DFT results

CsBaAu4 (space group P6/mmm)
functional: r2SCAN
net magnetic moment μ: 0.0 μB/atom

K2Na3(CN2)2(N3) (space group C2/m, #12)
functional: r2SCAN
E_form: -0.4 eV atom⁻¹

BaPt2Al2 (space group I4/mmm, #139)
functional: PBEsol
cell volume per atom: 21 Å^3/atom

KNa2PO4 (space group P-1, #2)
functional: r2SCAN+rVV10
static k value: 6

Zr2Cu2Ga (space group P4/mbm, #127)
functional: r2SCAN
crystal density: 7.46 g/cm3
cohesive energy Ec: 4.74 eV atom⁻¹
density of states at the Fermi level: 0.637 per eV per atom

L10 PtZn (space group P4/mmm)
functional: anisotropic Eliashberg theory in PBEsol
superconducting critical temperature Tc (anisotropic Migdal–Eliashberg): 0.0 K

BS4 (space group I41/amd, #141)
functional: r2SCAN+rVV10
cell volume per atom: 21 Å^3/atom

HfSI (space group P42/mmc, #131)
functional: r2SCAN+rVV10, from the optical spectrum
plasma frequency ωp of the free electrons: 3.16 eV

CdBrCl (space group P3m1, #156)
functional: rev-vdW-DF2
E_form: -1.1 eV atom⁻¹

NaBeBO3 (space group P63/m)
functional: r2SCAN
lowest optical phonon frequency at Γ: 106 cm⁻¹
ω_max(Γ) without LO-TO splitting: 1269 cm⁻¹

rhombohedral nickel subselenide (space group R32, #155)
functional: r2SCAN
E_form: -0.3 eV atom⁻¹
measured: formation enthalpy -179.5 kJ/mol (298.15 K, direct reaction calorimetry)

cubic dicalcium silicide, start: r²SCAN
functional: G₀W₀@r2SCAN
lowest direct Eg^QP (G0W0 from r2SCAN): 1.34 eV
energy difference between the lowest direct and fundamental quasiparticle gaps (G₀W₀, r²SCAN starting point): 0.07 eV
measured: Ca2Si (Pnma): band gap 0.9 eV (298 K)